Compound & Space group & Theory & Remark & ΔH$_{mix}$ relative to ZnGaPO (Pca21) and ZnAlPO (Pca21) [meV per atom] \\
\hline
monoclinic AlGaO$_2$P$_2$Zn$_2$ & No. 7 & WC & doubtful: it includes the strain energy of another functional's geometry & -0.412 \\